Computed values

At the DFT-HSE06 level, the SnCoGe(110) surface (F-43m) (10.4 Å film) (remark: doubtful) shows a density of states within about 0.2 eV of the Fermi level of 0.406 states/eV per atom.
According to r2SCAN+D3(BJ)-ATM, a neutral Se vacancy (site 2 of 3) in WMo2S3Se3 (P3m1) (36-atom cell, from the pure elements) has a defect formation energy of 2.89 eV.
According to DFT-HSE06, Al-site Ni (site 3 of 3) in Ag4Al3 (I4mm) (1 in 15) has a substitution energy of -1.24 eV.
According to HISS+SOC, an isolated sheet of MoVTe4 (Cm) (2 layers) has a density of states within about 0.2 eV of the Fermi level of 0.326 states/eV per atom.
According to MACE-MPA-0+D3(BJ) (machine-learned potential), Cd2Zn6SeSTe6 (Cm) has a bulk modulus of 52 GPa.
At the DFT-r2SCAN level, Pd18TlIn26 (R3m) shows a density of states within about 0.4 eV of the Fermi level of 0.257 states/eV per atom.
At the DFT-PBEsol level, the Ti2Pd2Ag(100) surface (P4/mbm) (11.1 Å film) shows a work function of 3.93 eV.
At the DFT-PBEsol level, Mo-site Fe (next to 12 Al) in TiMo2Al8 (Cm) (1 in 10) shows a density of states within about 0.4 eV of the Fermi level of 0.473 states/eV per atom, a spin polarisation near the Fermi level of -1.69 %, a net spin moment of the cell of 1.861 μB and a largest spin moment on one atom of 1.667 μB.
At the r2SCAN+SOC level, Zr-site Ti (site 2 of 2) in Zr2Ta2WC5 (Cm) (1 in 6) (remark: doubtful: it includes the strain energy of another functional's geometry) shows a substitution energy of 0.19 eV.
According to DFT-r2SCAN, a neutral Au vacancy (site 6 of 7) in Pt2Au13 (P-1) (30-atom cell) has a mean outward shift of the defect site's first shell of neighbours of -0.058 Å and a largest shift of a host atom of 0.128 Å.
At the DFT-HSE06 level, HfTa5Mo6 (Immm) (remark: doubtful: it includes the strain energy of another functional's geometry) shows an energy of formation of -0.14 eV per atom.
According to MACE-MPA-0 (machine-learned potential), CoCrAs2 (Pmn21) (remark: without LO-TO splitting) has a top optical phonon of 273 cm⁻¹.
According to DFT (LDA), AgCuNiSn (R-3m) (remark: doubtful: it includes the strain energy of another functional's geometry) has an energy of formation of 0.03 eV per atom.
At the DFT-PBEsol level, Sr2NiCuP2 (P-6m2) shows an energy of formation of -0.88 eV per atom.
According to DFT-PBEsol, CrRu2Pt3 (Amm2) has a volume of 13.8 Å³ per atom.
At the DFT (LDA) level, a neutral P vacancy in CsNa2P (Pmmn) (32-atom cell, from the pure elements) (remark: doubtful: it includes the strain energy of another functional's geometry) shows a defect formation energy of 2.60 eV.